Calculated properties

MoNb [Pm-3m] by LDA → formation energy -0.13 eV per atom
MgRhTiTl [F-43m] by r²SCAN → formation energy -0.22 eV per atom
Ge2SiSnTe8 [P-4] by AM05 (remark: doubtful: it includes the strain energy of another functional's geometry) → formation energy -0.01 eV per atom
Cr7Nb [I4/mmm] by PBEsol → formation energy 0.07 eV per atom
HgMgS2 [Pmn2_1] by r2SCAN+SOC → formation energy -0.95 eV per atom
HfPtS8Ti2 [C2/m] by SevenNet-0 (machine-learned potential) → formation energy -1.07 eV per atom
Al2As2InP [Cm] by PET-OMat-S (machine-learned potential) → formation energy -0.42 eV per atom
BiInNa2Te4 [P2/m] by SevenNet-0 (machine-learned potential) → formation energy -0.58 eV per atom
HfTaWMo [Pm] by r²SCAN → formation energy 0.04 eV per atom
Al3C2GaO2 [Fmm2] by RPA@r2SCAN → formation energy -1.32 eV per atom
AlNbO6Pb2 [Pmm2] by PBEsol → formation energy -2.25 eV per atom
KLaO6Ti2 [P4/mmm] by SevenNet-0 (machine-learned potential) → formation energy -3.09 eV per atom